Computed values

clean W(110), reaction [C6H6N]* + HfI4 → I* + [C6H6N]HfI3* at a full inhibitor layer of aniline (bound by aniline → C6H6N* + ½ H2; 2.7 per nm²), supercell area of 1.48 nm² / rev-vdW-DF2//r2SCAN+rVV10 (remark: not checked against measurements; the top may be a constrained point on the way into the layer) / transition-state energy (relative to the separated reactants) -0.68 eV
amorphous HfO2 with 6.7 OH/nm², reaction O-H* + HfCp(OMe)3 → O-Hf(OMe)3* + CpH (HfCp(OMe)3 = (cyclopentadienyl)trimethoxohafnium) at a full inhibitor layer of (dimethylamino)trimethylsilane (bound by SiMe3(NMe2) + H* → SiC3H9* + C2H7N; 2.5 per nm²), surface cell area 1.19 nm², p = 10 Pa / transition-state theory on ωB97M-V//r2SCAN+rVV10 (remark: not checked against measurements; one patch of a glass that a learned potential made; with estimated vibrations) / log10 of the net rate per site in s⁻¹, ignoring competing reactions (150 °C) -19.6 / log10 of the net rate per site in s⁻¹, ignoring competing reactions (250 °C) -17.3 / log10 of the net rate per site in s⁻¹, ignoring competing reactions (350 °C) -15.6
bare TiN(100), bis(ethylcyclopentadienyl)ruthenium adsorbed on a full inhibitor layer of 1-octanethiol (bound by OctSH → C8H17S* + ½ H2; 5.6 per nm²), 1.78 nm² cell / r2SCAN+rVV10 (remark: its electronic state is in doubt) / shortest distance from the molecule's H to an inhibitor's C 2.62 Å / height of the precursor's Ru above the undisturbed layer's top heavy atom 4.4 Å / net Bader charge of the adsorbed molecule 0.00 e
methylated amorphous SiO2 as a model for SiOCH, with 2.8 Si–CH3 nm⁻² and 1.4 OH nm⁻², reaction O-H* + Cu(hfac)2 → O-Cu(hfac)* + Hhfac (Cu(hfac)2 = bis(hexafluoroacetylacetonato)copper), surface cell area 2.90 nm², p = 10 Pa / transition-state theory on r2SCAN+rVV10 (remark: this method missed its lab check on sticking probabilities; one patch of a glass that a learned potential made; the slab may have a lower form) / log10 of the net rate per site in s⁻¹, ignoring competing reactions (150 °C) -3.5 / log10 of the net rate per site in s⁻¹, ignoring competing reactions (250 °C) -3.3 / log10 of the net rate per site in s⁻¹, ignoring competing reactions (350 °C) -3.1 / log10 of the net rate per site in s⁻¹, ignoring competing reactions (450 °C) -3.0
clean Ru(0001), bis(hexafluoroacetylacetonato)copper adsorbed, supercell area of 1.57 nm² / r2SCAN+rVV10 (remark: crowded by its periodic images; the adsorbed molecule has a nearly broken bond) / molecular adsorption energy (negative if bound) -5.53 eV
clean Cu(111), Co(CO)3(NO) adsorbed on a full inhibitor layer of aniline (bound by aniline → C6H6N* + ½ H2; 5.4 per nm²), less one molecule per cell,, supercell area of 1.48 nm² / optB88-vdW//r2SCAN+rVV10 (remark: not checked against measurements) / molecular adsorption energy (negative if bound) -0.39 eV